KPb2PCl2 (P-6m2, no. 187) by PET-MAD-S 1.6 (machine-learned potential) -> shear modulus (Hill average) 14.12 GPa, Young's modulus (Hill average) 37.01 GPa, elastic constant C11 46.27 GPa, elastic constant C12 26.10 GPa, elastic constant C13 22.10 GPa, elastic constant C33 61.31 GPa
WMo2VS8 (Pmm2, no. 25), biaxial ε∥ = -2.25%, (100) plane by DFT (PBE) -> calculated band gap 0.0 eV